First-principles data

Calculations on c-[CH(O)CH2CH2CHCHCH2CH2CH]* + O* → c-[CCH(O)CH2CH2CHCHCH2CH2]* + OH* on Ir(111) with harmonic transition-state theory on rev-vdW-DF2 (remark: this method missed its lab check on barriers) yield a 200 °C forward rate constant per site at unit coverages, log10(k/s⁻¹) of 2.7, a 300 °C forward rate constant per site at unit coverages, log10(k/s⁻¹) of 4.6, a 400 °C forward rate constant per site at unit coverages, log10(k/s⁻¹) of 6.0 and a base-10 logarithm of the per-site reverse rate constant in s⁻¹ at 300 °C and unit coverages of 2.1. Calculations on gaseous MoO2H (name: hydridodioxomolybdenum) with B2GP-PLYP-D3(BJ)//ωB97X-D3(BJ) (remark: not checked against measurements; spin-contaminated) yield a vertical detachment energy of the anion of 2.93 eV.